formula & symmetry & system & theory & result & measured \\
\hline
Rh5Cu2 & Immm & +2.4% axial strain along [001] at fixed cross-section & HSE06 hybrid DFT & DOS near EF (about ±0.2 eV) 0.765 states/eV per atom; energy difference ΔE with respect to the unstrained lattice 8.157 meV atom⁻¹; uniaxial stress (+ tensile, − compressive) 7.942 GPa & - \\
Ni4AuIn & C2/m & at 5 GPa & vdW-DF-C09 & DOS near EF (about ±0.2 eV) 1.207 states/eV per atom & - \\
CeReIn5 & P4/mmm & - & r2SCAN meta-GGA & DOS near EF (about ±0.2 eV) 0.548 states/eV per atom; spin polarization near EF 16.61 %; maximum atom-resolved spin moment 0.916 μB & - \\
La2Ni2Au & Cmmm & -2.4% biaxial strain parallel to (001) & HSE06 hybrid DFT & DOS near EF (about ±0.2 eV) 0.563 states/eV per atom & - \\
Fe3Pt & P2/m & - & MVS & DOS near EF (about ±0.2 eV) 0.612 states/eV per atom; average Fermi velocity 4.324 10⁵ m/s; spin polarization near EF -57.49 %; maximum atom-resolved spin moment 2.996 μB & Fe3Pt (ordered fcc, Pm-3m): ordered moment 2.7 μB (for Fe) \\
Ir3Ge & Fm-3m & - & DFT (PBEsol) & DOS near EF (about ±0.2 eV) 1.523 states/eV per atom; average Fermi velocity 2.345 10⁵ m/s & - \\
Cu5Ir & P4/mmm & - & HLE17 & DOS near EF (about ±0.2 eV) 0.570 states/eV per atom & - \\
Ti3Cu2In3 & P-62m & +1.6% (0001) biaxial strain, out-of-plane dimension fixed & DFT (PBEsol) & DOS near EF (about ±0.2 eV) 0.910 states/eV per atom; spin polarization near EF -5.53 %; maximum atom-resolved spin moment 0.041 μB; energy difference ΔE with respect to the unstrained lattice 6.456 meV atom⁻¹; mean in-plane stress σ∥ (positive = tensile) 3.885 GPa & - \\